Simulation summary

monoclinic HfO2 [P21/c], Lu on Hf's site next to a vacancy of O, charge 0, spin 1/2, on the O site with 3 Hf at a mean 2.08 Å, about C1 symmetry, nucleus: Hf with 6 O at 2.03 to 2.22 Å, with the most spin / HSE06 (remark: hardly checked against measurements for such a metal; the orbital term is left out, and may be large; the isotropic part lacks core polarization) / A_iso(¹⁷⁷Hf) 172 MHz / axial part (A∥ − A_iso)/2 of the ¹⁷⁷Hf hyperfine tensor 13.9 MHz